Computed values

When the reaction OH* + BuPO3H2 → O2P(OH)Bu* + H2O (BuPO3H2 = butylphosphonic acid) on amorphous SiO2 with 4.1 OH per nm² (1.45 nm² cell, gas at 10 Pa) is calculated with transition-state theory on rev-vdW-DF2//r²SCAN+rVV10 (remark: this method missed its lab check on sticking probabilities; one patch of a glass that a learned potential made; the slab has a lower form), the log10(net TOF / s⁻¹) at 150 °C, without competing reactions is 0.1, the log10(net TOF / s⁻¹) at 250 °C, without competing reactions is -0.1, the log10(net TOF / s⁻¹) at 350 °C, without competing reactions is -0.8 and the log10(net TOF / s⁻¹) at 450 °C, without competing reactions is -1.3.
When the reaction Mo(CO)6 → Mo(CO)5* + CO at a full inhibitor layer of butanoic acid (bound by nPrCOOH + NH2* → C4H7O2* + NH3; 4.3 per nm²) on amorphous Si₃N₄ surface with 4.3 NH₂ nm⁻² and 4.3 NH nm⁻² (at a gas pressure of 10 Pa, in a 1.16 nm² simulation cell) is calculated with transition-state theory on r²SCAN+rVV10 (remark: not checked against measurements; its edge-sharing tetrahedra may be unusually reactive; one patch of a glass that a learned potential made; the slab has a lower form; with estimated vibrations), the log10(net TOF / s⁻¹) at 150 °C, without competing reactions is -23.8, the log10(net TOF / s⁻¹) at 250 °C, without competing reactions is -19.3 and the log10(net TOF / s⁻¹) at 350 °C, without competing reactions is -16.2.
We ran transition-state theory on r²SCAN+rVV10 on the reaction O-H* + MoO2Cl2 → O-MoO2Cl* + HCl at a full inhibitor layer of ethanol (bound by EtOH + OH* → C2H5O* + H2O; 5.4 per nm²) on a-Al₂O₃ with a surface OH coverage of 7.2 per nm² (at a gas pressure of 10 Pa, in a 1.11 nm² simulation cell) (remark: not checked against measurements; one patch of a glass that a learned potential made; the slab has a lower form; with estimated vibrations) and found that its log10(net TOF / s⁻¹) at 250 °C, without competing reactions is 2.8, its log10(net TOF / s⁻¹) at 400 °C, without competing reactions is 1.9 and its log10(net TOF / s⁻¹) at 550 °C, without competing reactions is 1.4.
We ran transition-state theory on rev-vdW-DF2//r²SCAN+rVV10 on the reaction Ru(tmm)(CO)3 → Ru(tmm)(CO)3* (between the inhibitors; Ru(tmm)(CO)3 = tricarbonyl(trimethylenemethane)ruthenium) at a full inhibitor layer of ethanol (bound by EtOH → C2H5O* + ½ H2; 5.7 per nm²), less one molecule per cell, on clean Ru(0001) surface (at a gas pressure of 10 Pa, in a 1.57 nm² simulation cell) (remark: not checked against measurements; from a constrained structure, not a true saddle; the inhibitors move aside, over an unknown barrier; the top may be a constrained point on the way into the layer; with estimated vibrations) and found that its log10(net TOF / s⁻¹) at 150 °C, without competing reactions is -7.3, its log10(net TOF / s⁻¹) at 250 °C, without competing reactions is -6.2 and its log10(net TOF / s⁻¹) at 350 °C, without competing reactions is -5.4.
When the reaction [C2H3O2]* + Ta(NMe2)5 → NMe2* + [C2H3O2]Ta(NMe2)4* (Ta(NMe2)5 = pentakis(dimethylamido)tantalum) at a full inhibitor layer of acetic acid (bound by AcOH → C2H3O2* + ½ H2; 7.4 per nm²), less one molecule per cell, on clean W(110) surface (at a gas pressure of 10 Pa, in a 1.48 nm² simulation cell) is calculated with transition-state theory on optB88-vdW//r²SCAN+rVV10 (remark: not checked against measurements; from a constrained structure, not a true saddle; the final products' energy is unknown; with estimated vibrations), the log10(net TOF / s⁻¹) at 150 °C, without competing reactions is -93.7, the log10(net TOF / s⁻¹) at 250 °C, without competing reactions is -77.0 and the log10(net TOF / s⁻¹) at 350 °C, without competing reactions is -65.6.
When the reaction HfI4 → HfI4* (between the inhibitors) at a full inhibitor layer of (dimethylamino)trimethylsilane (bound by SiMe3(NMe2) + H* → SiC3H9* + C2H7N; 2.5 per nm²), less one molecule per cell, on a-HfO₂ with a surface OH coverage of 6.7 per nm² (at a gas pressure of 10 Pa, in a 1.19 nm² simulation cell) is calculated with transition-state theory on r²SCAN+rVV10 (remark: not checked against measurements; a higher saddle may lie on the way; a lower path may exist; from a constrained structure, not a true saddle; one patch of a glass that a learned potential made; the product can fall back, so it assumes a further step that takes 1 s; the top may be a constrained point on the way into the layer; with estimated vibrations), the log10(net TOF / s⁻¹) at 150 °C, without competing reactions is 2.8, the log10(net TOF / s⁻¹) at 250 °C, without competing reactions is 2.3 and the log10(net TOF / s⁻¹) at 350 °C, without competing reactions is 0.8.